Ca3Cu2Hg2P4 (P-3m1) / BEEF-vdW (remark: without LO-TO splitting) / ω_max(Γ) 254 cm⁻¹
LuTiNO2 (Imma) / MACE-MPA-0 (machine-learned potential) (remark: without LO-TO splitting) / ω_max(Γ) 724 cm⁻¹
La2Rh4GaAl3 (P-4m2) / HSE06 (remark: without LO-TO splitting) / ω_max(Γ) 345 cm⁻¹
KAuS2O8 (P-1) / MACE-MPA-0 (machine-learned potential) (remark: without LO-TO splitting) / ω_max(Γ) 1208 cm⁻¹
LuFe2CoC (P4/mmm) / SevenNet-l3i5 (machine-learned potential) (remark: without LO-TO splitting) / ω_max(Γ) 443 cm⁻¹
ordered Hg0.5Zn0.5S0.5Se0.5 (R3m), (0001)-plane biaxial strain: +3% / PBEsol (remark: without LO-TO splitting) / ω_max(Γ) 260 cm⁻¹
Co2PtNi8 (C2/m) / EAM (force field) (remark: without LO-TO splitting) / ω_max(Γ) 302 cm⁻¹
C11H6ClO3P (P-1), at 4.5 GPa / PET-MAD-S 1.6+D3(BJ) (machine-learned potential) (remark: without LO-TO splitting) / ω_max(Γ) 3294 cm⁻¹